Task: estimate the DFT-HSE06 result for Sc₅Y₂N₇ (C2/m).
Answer: a 10.31 Å, lattice constant b 4.630 Å, cell parameter along the c axis 7.272 Å, ρ 4.836 g/cm³, average nearest-neighbor distance ⟨d_NN⟩ 2.235 Å and β angle of the conventional unit cell 98.04 deg

Q: What does DFT-PBEsol give for AgCuCdSnSe4 (C2)?
A: The a is 8.401 Å, the lattice constant b is 11.60 Å, the cell parameter along the c axis is 5.942 Å, the ρ is 5.824 g/cm³, the average nearest-neighbor distance ⟨d_NN⟩ is 2.469 Å and the mean bond length at the Sn site for 4-fold coordination is 2.587 Å.

Q: What does DFT-r2SCAN give for the Sn_{As} defect in In₄NP₂As (Pm) (sublattice concentration 1/4)?
A: The a is 7.092 Å, the lattice constant b is 4.008 Å, the cell parameter along the c axis is 7.171 Å, the average bond length at the dopant site (4 nearest neighbors) is 2.760 Å and the per-atom volume change ΔV/V_0 is 1.331 %.

Task: estimate the DFT-r2SCAN result for Pt₂LaSrP₂ (P3̄m1).
Answer: a 4.174 Å, cell parameter along the c axis 8.595 Å, ρ 8.692 g/cm³, average nearest-neighbor distance ⟨d_NN⟩ 2.680 Å and shortest nearest-neighbor distance 2.410 Å

Q: What does DFT-PBEsol give for the Zn_{Cu} defect (7-fold site) in Cu₃YP₂ (P3̄m1) (8.33% Zn doping) (remark: doubtful: the cells may differ in a second way, such as a distortion that only some of them made, so their differences needn't come from the stated change)?
A: The a is 3.949 Å, the cell parameter along the c axis is 6.549 Å, the average bond length at the dopant site (7 nearest neighbors) is 2.637 Å and the per-atom volume change ΔV/V_0 is 2.536 %.

Q: What does DFT-r2SCAN give for the In_{Mg} defect (next to 6 Mg and 8 Y) in GaY₄Mg₃ (P4/mmm) (sublattice concentration 1/12)?
A: The a is 3.735 Å, the cell parameter along the c axis is 15.00 Å, the average bond length at the dopant site (14 nearest neighbors) is 3.497 Å and the per-atom volume change ΔV/V_0 is -0.560 %.

Q: What does DFT-r2SCAN give for the Zn_{In} defect in InZr₄MgC₂ (P6̄m2) (sublattice concentration 1/4)?
A: The a is 3.339 Å, the cell parameter along the c axis is 15.46 Å, the average bond length at the dopant site (12 nearest neighbors) is 3.238 Å and the per-atom volume change ΔV/V_0 is -0.724 %.

Task: estimate the DFT-r2SCAN result for CaLi₂Ge (Fm3̄m).
Answer: a 6.590 Å